Q: What does r²SCAN give for V3O2F4 (P42/mnm, No. 136)?
A: The ΔHf is -2.99 eV/atom.

Q: What does PBE give for AgInSe2 (R-3m, No. 166)?
A: The ΔHf is -0.32 eV/atom.
In experiments on AgInSe2 (I-42d), the formation enthalpy is -241.8 kJ/mol.